formula & symmetry & case & theory & remark & result \\
\hline
amorphous oxide of In and Ga in the atomic ratio 1:1 & - & O atom (neighbours In at 2.08 Å (which has 5 O), In at 2.10 Å (6 O), In at 2.13 Å (5 O); 2.38 Å from the defect) at an O vacancy (charge +2; the missing O was bonded to 3 In and 1 Ga; nearest metals In at 2.1 Å, Ga at 2.2 Å, In at 2.3 Å, In at 2.6 Å and Ga at 3.4 Å), 1 eV broadening, energy scale calibrated to ZnO's measured peak & r2SCAN with a full core hole & such values missed their lab check; a learned potential made the glass & onset of the O K-edge absorption (where the cross-section reaches 0.25 Mb) 531.22 eV; centroid of the O K-edge absorption (over 528 to 548 eV) 538.85 eV; peak energy of the O K-edge absorption (1st of 3 peaks) 532.7 eV; peak energy of the O K-edge absorption (2nd of 3 peaks) 539.6 eV; peak energy of the O K-edge absorption (3rd of 3 peaks) 546.1 eV \\
wurtzite ZnO & P63mc & Sr on Zn's site, neutral, 1e20 defects/cm³, averaged over directions & HSE06 (partly with r2SCAN force constants) + T-matrix and Boltzmann transport & the same calculation in r2SCAN missed its lab check & lattice thermal conductivity at 300 K (free paths limited by boundaries to 20 nm) 9.32 W/(m K); lattice thermal conductivity at 300 K (free paths limited by boundaries to 100 nm) 16.2 W/(m K); lattice thermal conductivity at 300 K (free paths limited by boundaries to 1000 nm) 24.1 W/(m K) \\
HfO2 & Pca21 & polar orthorhombic structure, axes b < c < a, in tension along [010], other stresses relaxed & r²SCAN & - & strain energy (at 15% tensile strain) 245.5 meV/atom; strain energy (at 16.2% tensile strain) 279.5 meV/atom; strain energy (at 17.5% tensile strain) 312.5 meV/atom \\
beryllium-doped Hf0.5Zr0.5O2, antipolar orthorhombic phase (Pbca), 3.12% of cation sites doped, 1.56% of oxygen sites vacant as compensation & - & clamped to the polar phase's (111) plane at -2% biaxial strain, in its own lowest orientation, one quasi-random Zr16Hf15BeO63 cell & r2SCAN+rVV10 & not checked against measurements & shortest edge of the pseudocubic cell 4.985 Å; middle edge of the pseudocubic cell 5.049 Å; longest edge of the pseudocubic cell 5.203 Å \\
amorphous oxide of In and Ga in the atomic ratio 2:1 & - & O atom (neighbours Ga at 1.83 Å (which has 4 O), In at 2.14 Å (7 O), In at 2.33 Å (5 O); H at 2.24 Å; 2.24 Å from the defect) at an O vacancy holding one H (charge -1; as H on metal; the missing O was bonded to 2 In and 1 Ga; nearest metals Ga at 1.6 Å, In at 1.9 Å, In at 2.4 Å, In at 3.1 Å and Ga at 3.1 Å) & r²SCAN & not checked against measurements; a learned potential made the glass; metals trap two of the electrons, and in HSE06 such forms are almost never as stable as charge +1; without the cell's charged background, about 0.2 eV higher per unit of positive charge; with the core hole its sign may differ & initial-state O 1s binding-energy shift (relative to its element's mean in the defect-free film) -0.04 eV; initial-state O 1s binding-energy shift (relative to the same atom without the defect) -0.67 eV \\
an extra He atom in amorphous Ti35Al15N50 & - & in one cell, at the highest saddle of the easiest endless path, with nearby atoms N 1.95, N 2.04, Ti 2.18, Ti 2.27, Ti 2.60 Å away, without zero-point energy & r²SCAN & not checked against measurements; the glass itself settled at a site, which makes this unsure; for H in metallic glasses such barriers are mostly above the measured ones; a learned potential made the glass & activation energy of diffusion 2.00 eV \\
Hf_Ru in a-Ru50Ta50 & - & mean over sites & RPBE on r2SCAN geometries & the same calculation in r2SCAN missed its lab check; a learned potential made the glass; only 1 site gave a value; sites were chosen for an easy hop of the host's atom & activation energy of the vacancy hop relative to Ru's own (barrier difference less binding) -0.82 eV \\
monoclinic ZrO2 & P21/c & Ca on Zr's site next to Ge on Zr's site, charge -2, atom: Ca with 7 O at 2.22 to 2.48 Å, part of the defect & PBEsol ΔSCF on r2SCAN geometries & such values missed their lab check, which had only other elements & core-level Ca 2p binding-energy shift (relative to Ca on Zr's site at charge -2) 0.31 eV \\
gas-phase formation of GeBrCl3 and HCl from GeCl4 and HBr by protonolysis & - & - & ωB97X-D3(BJ) & - & Ge-Br distance (new bond in the first product) 2.26 Å; Ge-Br Mayer bond order (new bond in the first product) 1.11; Hirshfeld charge on the Ge in the first product 0.40 e; H-Cl distance (new bond in the second product) 1.28 Å; H-Cl Mayer bond order (new bond in the second product) 0.99 \\
a-InGaZnO (In:Ga:Zn = 2:3:1) & - & In atom (bonded to 5 O; 2.82 Å from the defect) at interstitial H (charge -1; as a hydroxyl; nearest metals Zn at 2.4 Å, In at 2.5 Å, In at 2.5 Å, Ga at 2.7 Å and Ga at 2.7 Å) & HSE06 on r2SCAN geometries & such values missed their lab check, which had only other elements; a learned potential made the glass; metals trap two of the electrons, and in HSE06 such forms are almost never as stable as charge +1 & quadrupole coupling C_Q of ¹¹⁵In 175 MHz \\
a-InGaZnO (In:Ga:Zn = 4:1:1) & - & O atom (bonded to 3 In and 1 Zn; 2.68 Å from the defect) at an O vacancy holding one H (charge -1; as H on metal; the missing O was bonded to 3 In; nearest metals In at 2.0 Å, In at 2.1 Å, In at 2.3 Å, In at 3.1 Å and In at 3.3 Å) & HSE06 on r2SCAN geometries & such values missed their lab check; a learned potential made the glass; metals trap two of the electrons, and in HSE06 such forms are almost never as stable as charge +1; includes a lasting rearrangement of the glass & quadrupole coupling C_Q of ¹⁷O -2.09 MHz \\
TaB2 & P6/mmm & bound Cl–vacancy pair, with the vacancy on the B site, & PBEsol on rescaled r2SCAN geometries & not checked against measurements; the real crystal is probably full of vacancies, unlike this ideal one; the small cell strains the interstitial, raising its energy & log10 of the vacancies per host atom needed to trap half of the Cl (100 °C) -35.2; log10 of the vacancies per host atom needed to trap half of the Cl (400 °C) -20.0; log10 of the vacancies per host atom needed to trap half of the Cl (800 °C) -12.9 \\